[r2SCAN meta-GGA] tetragonal ordered AlSb0.5P0.5 in P-4m2 (remark: doubtful): static k value = 11
[DFT (PBEsol)] monoclinic AgZnPS2O2 in C2: static k value = 8
[DFT (PBEsol)] monoclinic GaSiGe2C3N in Pm: static k value = 11
[DFT (PBEsol)] triclinic Al7P4SbAs2 in P1: static k value = 11
[DFT (PBEsol)] orthorhombic ordered Hf0.25Zr0.5Ti0.25O2 in Imm2: static k value = 63
[DFT (PBEsol)] LiAgAlGaS4 in I-4: static k value = 8
[DFT (PBEsol)] InNbO4 in P2/c: static k value = 20
[DFT (PBEsol)] Zn2TeS in P-4m2 (remark: doubtful): static k value = 11
[DFT (PBEsol)] cubic BAs in F-43m: static k value = 10
[DFT (PBEsol)] La2YScO6 in P-6m2: static k value = 20
[DFT (PBEsol)] K4ZnP2 in R-3m (remark: doubtful): static k value = 9
[DFT (PBEsol)] trigonal Li2TeF6 in P-31m: static k value = 17
[DFT (PBEsol)] GeSi2N4 in P21/m: static k value = 9
[DFT (PBEsol)] Mg2ZnBN3 in P63/mmc (remark: doubtful): static k value = 9
[DFT (PBEsol)] Li2RaSnSe4 in I-42m: static k value = 10
[DFT (PBEsol)] BaSnO2 in Pmmn: static k value = 9
[DFT (PBEsol)] tetragonal ordered In0.6Ga0.4P in I-4m2 (remark: doubtful): static k value = 14
[DFT (PBEsol)] cubic LiScPdGe in F-43m (remark: doubtful): static k value = 25
[DFT (PBEsol)] monoclinic Sr2SO5 in C2: static k value = 11
[DFT (PBEsol)] rhombohedral CaTl2PbBr6 in R3: static k value = 12
[DFT (PBEsol)] tetragonal KNa2VSe4 in I-42m (remark: doubtful): static k value = 12
[r2SCAN meta-GGA] monoclinic ordered Sr0.5Ca0.5UO4 in P2/m: static k value = 19
[DFT (PBEsol)] orthorhombic ordered Cd0.25Zn0.75S0.25Te0.75 in Amm2 (remark: doubtful): static k value = 12
[DFT (PBEsol)] rhombohedral LiAlO2 in R3m: static k value = 8
[DFT (PBEsol)] monoclinic ordered Na0.25Li0.75HSe in P2: static k value = 6
[DFT (PBEsol)] monoclinic LaYSi2O7 in C2: static k value = 11
[DFT (PBEsol)] cubic VCoSi in F-43m (remark: doubtful): static k value = 43
[DFT (PBEsol)] trigonal NaLiTiF6 in P312: static k value = 11
[DFT (PBEsol)] triclinic B5P2AsBi2 in P1 (remark: doubtful): static k value = 13
[DFT (PBEsol)] triclinic InPS3Se in P1: static k value = 10
[DFT (PBEsol)] Ca2AgGaSe4 in I-42m: static k value = 9
[DFT (PBEsol)] rhombohedral HgAlBSnO6 in R3: static k value = 27